Calculated properties

[r2SCAN+D3(BJ)-ATM] In4GaN5 in Immm: volume = 12 Å³ per atom
[PBEsol+D3(BJ)] Ca2H2BrI in P4mm (remark: doubtful: it relaxed to a cell whose proportions differ from the given one's by over 8%): mean electron mass = 0.49 electron masses
[SCAN0] SrClI in Pnma: calculated band gap = 5.8 eV
[r²SCAN] Pd2Pt in Cmcm, under uniaxial strain of -3% in the [001] direction (remark: without LO-TO splitting): top optical phonon = 217 cm⁻¹
[r²SCAN] Ti2Y in R-3m: volume = 22 Å³ per atom
[HSE06] Ti2S3Se in Pm (remark: doubtful): calculated smallest direct gap = 0.466 eV
[PBEsol] ZrMo2AlN4 in P3m1: lowest optical phonon at the zone centre (negative if imaginary) = 64.31 cm⁻¹
[r²SCAN] Nb2TiSi2C5 in R3m: density = 4.655 g/cm³, mean distance to the nearest neighbour = 1.962 Å, lattice constant a = 3.245 Å, lattice constant c = 41.05 Å, mean distance from the Ti site to its 4 nearest neighbours = 2.025 Å
[HSE06] Cd5S2SeTe2 in R3m: calculated smallest direct gap = 0.826 eV, hole mass (harmonic mean over directions) = 0.302 m_e
[r²SCAN] ScCuCoGa in F-43m, on the lattice of ScIrCoGa: mean distance to the nearest neighbour = 2.637 Å, mean distance from the Cu site to its 8 nearest neighbours = 2.637 Å
[SCAN+rVV10] Cd2SnO4 in C2/m: hole mass (harmonic mean over directions) = 1.519 m_e
[RPA@r2SCAN] Ti3TaN in Pm-3m: energy of formation = -0.7 eV per atom
[PBEsol] CuAu2Ti in P4mm: density of states within about 0.2 eV of the Fermi level = 0.838 states/eV per atom, mean Fermi velocity = 2.308 10⁵ m/s, spin polarisation near the Fermi level = 23.70 %, elastic constant C11 = 165.0 GPa, elastic constant C12 = 165.8 GPa, elastic constant C13 = 148.9 GPa
[LDA] Li3Cl2At in Imm2, +1.2% biaxial strain in the (001) plane: calculated smallest direct gap = 3.131 eV
[PBEsol] Sr2CaZr3N6 in C2/m: energy of formation = -1.5 eV per atom
[r2SCAN+D4] Na3Ba2CaP2Bi in Amm2 (remark: without LO-TO splitting): top optical phonon = 222 cm⁻¹
[optB88-vdW] AlCu2Pt in Pmm2: density of states within about 0.2 eV of the Fermi level = 0.345 states/eV per atom, mean Fermi velocity = 7.198 10⁵ m/s
[r²SCAN] inverse perovskite InTi3N: volume = 15 Å³ per atom
[SCAN] Sn2Pb2SeSTe2 in P2/m: calculated band gap = 0.0 eV
[PBEsol] AuTa in P4/nmm, under uniaxial strain of +1.2% in the [100] direction: density of states within about 0.2 eV of the Fermi level = 0.757 states/eV per atom, mean Fermi velocity = 5.221 10⁵ m/s, energy relative to the unstrained cell = 1.728 meV/atom, uniaxial stress, positive in tension = 2.186 GPa
[HSE06] ZnAgLi2Ba in I4mm: density of states within about 0.2 eV of the Fermi level = 0.463 states/eV per atom, shear modulus (Hill average) = 10.53 GPa, Young's modulus (Hill average) = 27.06 GPa, elastic constant C11 = 31.72 GPa, elastic constant C12 = 13.86 GPa, elastic constant C13 = 16.84 GPa
[HSE06] HfZrAu2 in P4mm: volume = 20 Å³ per atom
[RPA@r2SCAN] VSi in P2_13: energy of formation = -0.4 eV per atom
[SCAN+rVV10] Fe3Mo in I4/mmm (remark: doubtful: it relaxed to a cell whose proportions differ from the given one's by over 8%): energy of formation = 0.2 eV per atom
[HSE06+BSE] cubic strontium titanate: binding energy of the lowest direct exciton = 0.385 eV, refractive index at 589 nm with excitons = 2.495 [measured: refractive index = 2.49]
[vdW-DF-cx] NiCo3AgNb in R3m, (0001) plane strained biaxially by -0.75%: net moment = 0.4 μB per atom
[rev-vdW-DF2] GeSiC2 in P-6m2 (remark: doubtful: two programs disagree under rev-vdW-DF2): lattice thermal conductivity along the c axis at 300 K = 2.030 W/(m K)
[mBJ] Al3B2As5 in Imm2, -3% biaxial strain in the (100) plane: calculated smallest direct gap = 1.266 eV
[LDA] InGeS3 in C2/m, under biaxial strain of -3% in the (001) plane, other dimensions fixed: calculated band gap = 0.8 eV
[PBEsol+SOC] IrMoVTa in F-43m: density of states within about 0.2 eV of the Fermi level = 0.953 states/eV per atom
[mBJ] YCd2SbO6 in R3, +0.75% shear strain between [0001] and [11-20]: calculated smallest direct gap = 3.883 eV
[revTPSS] TlGeSbBr6 in P312: calculated smallest direct gap = 2.092 eV